Ni5Al3 (Cmmm), off-center O on Ni's site, the 4e Ni site, with the a axis shorter than b | PBEsol + defect scattering theory (remark: not checked against measurements) | average residual resistivity per at.% over crystal directions, dilute limit: 29.6 μΩ cm per at.%